Hf6CoN4 (space group No. 63), V_N[0] defect by r2SCAN => ΔM_tot per vacancy 0.12 μB
Rh3Cr (space group No. 221), V_Cr[0] defect by r2SCAN => ΔM_tot per vacancy 2.82 μB